Simulation summary

an adlayer of CH3 on Rh(111) (1.01 nm² cell) was studied in rev-vdW-DF2, where its mean adsorption energy per adsorbate (negative if bound) (9.9 per nm²) equals -1.80 eV.
Within LAK on r2SCAN geometries, a Zn atom (bonded to 4 O; to 5 O without the defect; 2.47 Å from the defect) at an O vacancy (charge 0; the missing O was bonded to 1 In, 2 Ga and 1 Zn; nearest metals Ga at 1.6 Å, In at 1.7 Å, Ga at 2.1 Å, Zn at 2.5 Å and Zn at 3.6 Å) in amorphous In-Ga-Zn oxide (In:Ga:Zn = 1:2:1) (remark: such values missed their lab check; a learned potential made the glass) is found to have a quadrupole coupling C_Q of ⁶⁷Zn of 25.6 MHz.
HfO2 (tetragonal, P42/nmc) with [Sr] = 6.25% of cation sites, compensating [V_O] = 3.12% of O sites and the dopants filling consecutive cation planes normal to the FE-phase b axis one by one (relaxed lattice, Hf30Sr2O62 simulation cell) was studied in r2SCAN+rVV10 (remark: the tetragonal cell is distorted, and is tetragonal only on average), where its effective coordination number of Sr equals 8.0, its mean bond length of Sr equals 2.520 Å, its effective coordination number of Hf equals 6.7, its mean bond length of Hf equals 2.135 Å, its effective coordination number of O equals 3.4 and its mean bond length of O equals 2.141 Å.
Sn on Ga's site in wurtzite GaN [P63mc] (charge +1) was studied in r2SCAN meta-GGA, where its displacement of Sn from the lattice site equals 0.01 Å.